the reaction Co(CO)3* → Co(CO)2* + CO* on Si-terminated CoSi2(111) precovered with 2.7 Co per nm², 1.12 nm² cell; RPBE//rev-vdW-DF2 (remark: the program warned about an electronic state); Ea of the reverse step, with the products adsorbed apart as the reference 0.41 eV
CH₃CH₂I(ads) → CH₃CHI(ads) + H(ads) on Mo(110) at a PhEt precoverage of 1.7 nm⁻², 1.75 nm² cell, PhEt: ethylbenzene; RPBE//rev-vdW-DF2 (remark: an adsorbed state may be short-lived; the barrier may be far too high, as the path may not begin at the reactant's lowest pose; the layer rearranges into a higher form than its reference, and a lower one may exist; the search may have missed a lower arrangement of the layer; the path may rise further; only an estimate, as no saddle converged; further bonds break past the saddle; the top lies below the separated reactants or products); Ea of the reverse step, with the products adsorbed apart as the reference -1.21 eV
the reaction CH3OH* → CH3* + OH* on Ru(0001) precovered with 5.9 C2H5 per nm², 1.02 nm² cell; RPBE//rev-vdW-DF2 (remark: the program warned about an electronic state; a lower path, on which other bonds change too, may exist); Ea of the reverse step, with the products adsorbed apart as the reference 2.31 eV; ETS relative to the gas-phase reactant 2.98 eV
reaction Si3H8* → SiH3SiH2* + SiH3* on Ni/Si-terminated NiSi(111) precovered with 1.9 dmap per nm², 1.54 nm² cell, dmap: 1-dimethylamino-2-propoxide; r2SCAN+rVV10//rev-vdW-DF2 (remark: the same calculation in rev-vdW-DF2 missed its lab check on clean surfaces' barriers; the layer has a lower arrangement that the search missed; getting through the layer probably has a higher barrier; only an estimate, as no saddle converged); Ea of the reverse step, with the products adsorbed apart as the reference 1.91 eV; ETS relative to the gas-phase reactant -0.15 eV